NH2 adsorbed on bare W(110) (coverage 0.88 per nm², intact) was studied in r2SCAN+rVV10 (remark: at best metastable, as a reacted form is lower in r2SCAN+rVV10), where its closest bonding distance of adsorbate N to surface W equals 2.17 Å and its largest change in d(N–H) from the free to the adsorbed molecule equals -0.011 Å.